Computed values

We ran r2SCAN+rVV10 on isopropoxodimethylaluminium adsorbed on Ru (0001), bare (A = 1.01 nm² per cell) and found that its change in the cell's dipole moment on adsorption (positive if its positive end points outward) is 0.70 e Å, its work function change upon adsorption is -1.29 eV, its vibrational zero-point term in the adsorption energy is -0.04 eV and its harmonic ΔS of adsorption at 250 °C and 1 bar is -227 J/(mol K).